Computed values

With RPBE//r²SCAN+rVV10, we obtain for the reaction Hf-O-H* + ZrCl4 → Hf-O-ZrCl3* + HCl (next cycle's ligand exchange; following O-H* + HfCl4 → O-HfCl3* + HCl and then O-HfCl3* + H2O → O-HfCl2(OH)* + HCl and then O-HfCl2(OH)* + H2O → O-HfCl(OH)2* + HCl and then O-HfCl(OH)2* + H2O → O-Hf(OH)3* + HCl; the grafted Hf is bonded to one O and one OH of the surface) on hydroxylated (101) surface of α-cristobalite SiO₂, 4.9 OH nm⁻², all single silanols (1.63 nm² cell) (remark: r2SCAN+rVV10 missed its lab check on barriers; a lower path may exist) a TS energy vs. separated reactants of 0.50 eV and a reverse activation energy from the adsorbed products of 0.06 eV.

Calculations on the reaction HfCp2Cl2 → C10H9Cl2Hf* + H* (by C-H scission; HfCp2Cl2 = dichlorobis(cyclopentadienyl)hafnium) at a full inhibitor layer of butanethiol (bound by BuSH → C4H9S* + ½ H2; 5.7 per nm²), less one molecule per cell, on bare Ru(0001) (1.57 nm² cell) with r²SCAN+rVV10 (remark: not checked against measurements; an unconfirmed saddle) yield an apparent activation energy relative to the separated reactants of 0.86 eV, a barrier height measured from the adsorbed state of 1.47 eV and a shift of the transition-state energy by the inhibitor, inhibited less uninhibited surface, each at its best site of 2.96 eV.

Calculations on the reaction Mo(MeCp)(CO)2(NO) → Mo(MeCp)(CO)(NO)* + CO (Mo(MeCp)(CO)2(NO) = dicarbonyl(methylcyclopentadienyl)(nitrosyl)molybdenum) at a full inhibitor layer of acetylacetone (enol) (bound by Hacac + NH2* → C5H7O2* + NH3; 3.4 per nm²), less one molecule per cell, on non-crystalline Si₃N₄ with 4.3 surface NH₂ and 4.3 surface NH per square nanometer (1.16 nm² cell) with HSE06-D3(BJ)//r²SCAN+rVV10 (remark: not checked against measurements; an unconfirmed saddle; its edge-sharing tetrahedra may be unusually reactive; one patch of a glass that a learned potential made; the slab has a lower form) yield an apparent activation energy relative to the separated reactants of 1.78 eV, a barrier height measured from the adsorbed state of 2.62 eV and a shift of the transition-state energy by the inhibitor, inhibited less uninhibited surface, each at its best site of 1.50 eV.

Calculations on the reaction HfCp(NMe2)3 → C11H22HfN3* + H* (by C-H scission; HfCp(NMe2)3 = (cyclopentadienyl)tris(dimethylamido)hafnium) at a full inhibitor layer of butylphosphonic acid (bound by BuPO3H2 → PC4H10O3* + ½ H2; 5.4 per nm²) on clean (110) facet of W (1.48 nm² cell) with optB88-vdW//r²SCAN+rVV10 (remark: not checked against measurements; a surface atom is drawn up, over an unknown barrier; from a constrained structure, not a true saddle) yield an apparent activation energy relative to the separated reactants of 9.11 eV, a barrier height measured from the adsorbed state of 10.01 eV and a shift of the transition-state energy by the inhibitor, inhibited less uninhibited surface, each at its best site of 11.63 eV.